First-principles data

alpha-quartz O2Si, complex of Al at the Si position and Zr at the Si position, net magnetization 2 μB (q = +1), 1 μB (q = 0), metastable geometry for q = 0 by HSE06 hybrid DFT (remark: it has rearranged away from the named sites; the same atoms are lower as another defect; one vibration describes it poorly; from an extrapolated curve; such values missed their lab check) → Huang–Rhys factor for lattice relaxation after the charge-state change 0 → +1, evaluated in charge state +1 47